DFT results

α-Na2O3Pt (space group C2/c) was studied in r2SCAN, where its modulus of rigidity (G) equals 61 GPa and its elastic modulus (E) equals 154 GPa.

Fe4Mn2O9 (space group C2/c) was studied in r2SCAN+U, where its mean atomic volume equals 10.2 Å³/atom.

BaCaS2 (space group I41/amd) was studied in r2SCAN, where its ρ_calc equals 3.53 g cm⁻³, its energy relative to competing phases equals 83 meV per atom and its cohesive energy of the solid equals 4.87 eV atom⁻¹.

Within PBEsol, Mg3N14Na3NbZr7 (space group R3) is found to have a mean atomic volume of 11.6 Å³/atom.

Within r2SCAN, MoN3Y2 (space group Pnma) is found to have a mean atomic volume of 12.8 Å³/atom.

Within r2SCAN, BiO4Si2 (space group P-1) is found to have a net magnetization of 0.00 μB/atom.

Within r2SCAN+rVV10, Mn3InGaAs4 (space group R3m) is found to have a highest magnetic moment on any atom of 4.13 Bohr magnetons, a magnetization of 0.00 T, an unsigned degree of spin polarisation at EF of 0.00 % and an energy change from FM to the most stable non-FM ordering of -14 meV per magnetic atom.

Within r2SCAN, Bi2Fe4O9 (space group R-3c) is found to have a formation energy from the elements of -1.50 eV atom⁻¹.

Ga2S5SrZn (space group P212121) was studied in r2SCAN, where its ρ_calc equals 3.57 g cm⁻³, its energy relative to competing phases equals 62 meV per atom and its cohesive energy of the solid equals 3.86 eV atom⁻¹.

ReFePt2 (space group I4/mmm) was studied in r2SCAN (remark: the magnetic order is undecided), where its highest magnetic moment on any atom equals 3.03 Bohr magnetons, its magnetization equals 0.54 T, its unsigned degree of spin polarisation at EF equals 11 % and its energy change from FM to the most stable non-FM ordering equals 7 meV per magnetic atom.

Mg3MoN4 (31-1) (space group C2/m) was studied in r2SCAN, where its ionization energy equals 4.41 eV.

Within r2SCAN, Mn3NZr3 (space group Fd-3m) is found to have a bulk modulus B of 113 GPa.

In3N5Y2 (space group P31m) was studied in r2SCAN, where its formation energy from the elements equals -0.76 eV atom⁻¹.

Within r2SCAN, CsFeSe2 (space group C2/c) is found to have a modulus of rigidity (G) of 7 GPa and an elastic modulus (E) of 17 GPa.

MgZrSnO4 (space group I4/mmm) was studied in r2SCAN+rVV10, where its calculated direct gap Eg^dir equals 2.79 eV.

BNiSe7Y3 (space group P63) was studied in r2SCAN, where its modulus of rigidity (G) equals 33 GPa and its elastic modulus (E) equals 84 GPa.

VO2 (space group Pbcn) was studied in r2SCAN+U, where its formation energy from the elements equals -2.46 eV atom⁻¹. As measured, V2O4 (α, P21/c) has a formation enthalpy of -341.1 kcal/mol (298 K).

ZrV2O6 (space group C2/c) was studied in r2SCAN+U, where its mean atomic volume equals 10.5 Å³/atom.

Within r2SCAN, Ni5Zn (0001) (space group P-62m) is found to have a specific surface energy of 1.87 J/m^2.

PtCu2P2 (space group Cmcm) (no spin) was studied in r2SCAN+rVV10, where its formation energy from the elements equals 0.18 eV atom⁻¹.

Within r2SCAN, IrSi (410) (space group P213) is found to have a specific surface energy of 1.63 J/m^2.

Within r2SCAN, V3In2Sn5 (space group C2/m) is found to have a ρ_calc of 7.29 g cm⁻³, an energy relative to competing phases of 45 meV per atom, a cohesive energy of the solid of 3.55 eV atom⁻¹ and a density of states at the Fermi level of 0.36 per eV per atom.

Within r2SCAN+U, AlMo(BO3)2 (space group R32) is found to have a formation energy from the elements of -2.70 eV atom⁻¹.

Within HSEsol, chalcopyrite MgSb2Si is found to have a calculated band gap of 1.37 eV.